alpha-Ba$_{2}$ZrF$_{8}$ (0 0 1) (terminated by F over 2 F, from the bulk band edges) was studied in HSE06, where its valence band maximum below the vacuum level equals 9.33 eV.

Within HSE06, scheelite-type calcium molybdate (1 0 1) (I4$_{1}$/a) (terminated by O over O, Mo and O, from the bulk band edges) is found to have a valence band maximum below the vacuum level of 10.13 eV.

Mg$_{3}$Ta$_{6}$O$_{11}$ (01$\bar{1}$1) (P$\bar{3}$m1) (terminated by Mg over Ta, from the bulk band edges) was studied in r2SCAN, where its valence band maximum below the vacuum level equals 2.20 eV.

Within HSE06, lithium tetrafluoroantimonate (1 1 0) (P2$_{1}$3) (terminated by SbF over F, from the bulk band edges) is found to have a valence band maximum below the vacuum level of 8.42 eV.